Calculations on SnSb (R3m) (constrained to the BiSb lattice) with DFT-HSE06 yield a lowest optical-branch frequency at the BZ center (negative for an imaginary mode) of 103.3 cm-1. With DFT-r2SCAN, we obtain for PbSi4C4Sn (P3m1) a lowest optical-branch frequency at the BZ center (negative for an imaginary mode) of 29.02 cm-1. With DFT-r2SCAN, we obtain for VRu2 (Immm) (biaxially strained by -1.6% in the (100) plane) a lowest optical-branch frequency at the BZ center (negative for an imaginary mode) of 88.73 cm-1. Calculations on AgLiHgSiSe4 (I-4) with SevenNet-l3i5 (machine-learned potential) yield a lowest optical-branch frequency at the BZ center (negative for an imaginary mode) of 28.98 cm-1. Calculations on Cu4As (I4/m) (uniaxially strained by +1.2% along [110]) with DFT-PBEsol yield a lowest optical-branch frequency at the BZ center (negative for an imaginary mode) of 116.2 cm-1. With DFT-r2SCAN, we obtain for R-Nb2O5 (C2/m) (+3.6% shear deformation between [010] and [001]) a lowest optical-branch frequency at the BZ center (negative for an imaginary mode) of 125.1 cm-1, an ε∞ (isotropic average) of 4.716 and a direction-averaged n(0) of 2.171. In experiments on unstrained Nb2O5 (B, C2/c), the refractive index is 2.64 (at 632.8 nm). With DFT-PBEsol, we obtain for SrCdO2 (Pnma) a lowest optical-branch frequency at the BZ center (negative for an imaginary mode) of 60.07 cm-1. With optB86b-vdW, we obtain for B2NP (P-4m2) (2 GPa) a lowest optical-branch frequency at the BZ center (negative for an imaginary mode) of 409.4 cm-1. With DFT-PBEsol, we obtain for CdPtSn2O6 (Cmmm) (+0.75% uniaxial strain along [001]) a lowest optical-branch frequency at the BZ center (negative for an imaginary mode) of 60.80 cm-1. With DFT-HSE06, we obtain for clausthalite (PbSe) (uniaxially strained by -3.6% along [111]) a lowest optical-branch frequency at the BZ center (negative for an imaginary mode) of 21.30 cm-1. Calculations on Ga3AlSbAs3 (Amm2) with DFT-r2SCAN yield a lowest optical-branch frequency at the BZ center (negative for an imaginary mode) of 53.57 cm-1, an orientation-averaged phonon thermal conductivity at 300 K of 26.46 W/(m·K) and a mean phonon thermal conductivity κph at 300 K, excluding phonon-isotope scattering of 26.95 W/(m·K). Calculations on pyrochlore Lu2V2O7 (Fd-3m) (+1.2% uniaxial strain along [110]) with DFT-r2SCAN yield a lowest optical-branch frequency at the BZ center (negative for an imaginary mode) of -93.46 cm-1.